Calculated properties

Compound  System  Theory  Remark  Result
amorphous InGaZnO₄ with OH (rearranged, 1.7 HCl adsorbed per nm²)  surface unit cell of 1.16 nm²  r2SCAN+rVV10  a rebuilt layer, which a real surface needn't reach; from a provisional projection; one patch of a glass that a learned potential made  initial-state average ICOHP of the back bonds to O left unbroken, for surface Ga that gains 1 added Cl neighbors -6.35 eV; back-bond strength as mean ICOHP after modification, intact Ga–O bonds of surface Ga bonded to 1 added Cl -5.86 eV
amorphous SiO2 with 4.1 OH per nm²  band of the O-H stretch of hydrogen-bonded OH bonded to Si (one mode per cell) at the reacting site after the step O-H* + O-SiMe2(NMe2)* → (O)2SiMe2* + HNMe2 (earlier: SiMe2(NMe2)2 binds at O-H and loses NMe2 as HNMe2), 1.5 nm² cell  PBEsol  such values missed their lab check in r2SCAN+rVV10; one small patch, and a learned potential made the glass; the product may have lower forms  harmonic frequency ω 3317 1/cm